Computed values

[DFT-r2SCAN] Mg30ZnSnO32 [P4/mmm]: average QTAIM charge of Mg = 1.74 e, average QTAIM charge of Zn = 1.28 e, average QTAIM charge of Sn = 1.38 e, average QTAIM charge of O = -1.72 e
[DFT-r2SCAN] Ba2Pt4CuIn3 [P-4m2]: average QTAIM charge of Ba = 1.33 e, average QTAIM charge of Pt = -1.11 e, average QTAIM charge of Cu = 0.09 e, average QTAIM charge of In = 0.56 e
[r2SCAN+U] PbV6O11 [Cc]: average QTAIM charge of Pb = 1.44 e, average QTAIM charge of V = 2.03 e, average QTAIM charge of O = -1.24 e
[DFT-r2SCAN] SrCoZr2N4 [Cmcm]: average QTAIM charge of Sr = 1.48 e, average QTAIM charge of Co = 0.88 e, average QTAIM charge of Zr = 2.29 e, average QTAIM charge of N = -1.73 e
[r2SCAN+rVV10] La5YTe6 [C2/m]: average QTAIM charge of La = 1.48 e, average QTAIM charge of Y = 1.70 e, average QTAIM charge of Te = -1.51 e
[DFT-r2SCAN] Sc3As2 [P4/m]: average QTAIM charge of Sc = 1.36 e, average QTAIM charge of As = -2.04 e
[DFT-r2SCAN] Sr5Mg4Zn [P4/mmm]: average QTAIM charge of Sr = 1.15 e, average QTAIM charge of Mg = -1.08 e, average QTAIM charge of Zn = -1.42 e
[r2SCAN+rVV10] C18H32N8O6PtS4 [P-1]: average QTAIM charge of N = -1.30 e, average QTAIM charge of H = 0.16 e, average QTAIM charge of Pt = 0.25 e, average QTAIM charge of C = 0.68 e, average QTAIM charge of O = -1.19 e, average QTAIM charge of S = -0.05 e
[DFT-r2SCAN] LaBiO3 [C2/c]: average QTAIM charge of La = 2.17 e, average QTAIM charge of Bi = 1.76 e, average QTAIM charge of O = -1.31 e
[DFT-r2SCAN] Nb4C2AsS [P-6m2]: average QTAIM charge of Nb = 1.54 e, average QTAIM charge of C = -1.87 e, average QTAIM charge of As = -1.13 e, average QTAIM charge of S = -1.26 e
[r2SCAN+U] Ac3NpO7 [Cmcm]: average QTAIM charge of Ac = 2.27 e, average QTAIM charge of Np = 2.67 e, average QTAIM charge of O = -1.35 e
[r2SCAN+rVV10] Ca5Sn3S11 [P-1]: average QTAIM charge of Ca = 1.56 e, average QTAIM charge of Sn = 1.59 e, average QTAIM charge of S = -1.14 e
[DFT-r2SCAN] LiNbSeS [P-3m1]: average QTAIM charge of Li = 0.89 e, average QTAIM charge of Nb = 1.43 e, average QTAIM charge of Se = -1.10 e, average QTAIM charge of S = -1.22 e
[r2SCAN+rVV10] Rb2Al2P2S9 [Pmn21]: average QTAIM charge of Rb = 0.86 e, average QTAIM charge of Al = 2.34 e, average QTAIM charge of P = 1.63 e, average QTAIM charge of S = -1.07 e
[DFT-r2SCAN] La3Pt4Zn7 [C2/m]: average QTAIM charge of La = 1.57 e, average QTAIM charge of Pt = -1.38 e, average QTAIM charge of Zn = 0.12 e
[DFT-r2SCAN] LaFe3Ga2 [P6/mmm]: average QTAIM charge of La = 1.23 e, average QTAIM charge of Fe = -0.18 e, average QTAIM charge of Ga = -0.34 e